orthorhombic Au3 Hg1 Pt4 Zr1 (Fmm2) by PBEsol (remark: doubtful: the cell and its end members may not have kept one structure) → energy of mixing ΔE_mix (reference states: ZrPt4Au4 and ZrPt4Hg4, both in space group I4/mmm) -7.429 meV per atom
orthorhombic Au2 Hg2 Pt4 Zr1 (Imm2) by MACE-MPA-0 (machine-learned potential) (remark: doubtful: the cell and its end members may not have kept one structure) → energy of mixing ΔE_mix (reference states: ZrPt4Au4 and ZrPt4Hg4, both in space group I4/mmm) -14.50 meV per atom